Calculated properties

r2SCAN meta-GGA gives Li2PtP [No. 160] a formation energy from the elements of -0.8 eV atom⁻¹.